Pt3Rb4S5 (R3c, #161) by r2SCAN → lattice thermal conductivity κa at room temperature from r2SCAN BTE calculations 0.59 W/(m·K), BTE-calculated b-direction phonon thermal conductivity κph at room temperature in r2SCAN 0.59 W/(m·K), c-axis phonon thermal conductivity κph at room temperature (Boltzmann transport equation, r²SCAN meta-GGA) 0.27 W/(m·K), phonon mean-free-path at a normalised accumulated thermal conductivity of 0.5 at room temperature (Peierls–Boltzmann equation, r²SCAN) 17.6 nm, direction-averaged phonon thermal conductivity of the isotopically pure crystal at room temperature from the Boltzmann transport equation with r2SCAN 0.48 W/(m·K), relative weight of four-phonon processes in the scattering of heat-conducting phonons at room temperature (r2SCAN Boltzmann transport) 9.1 %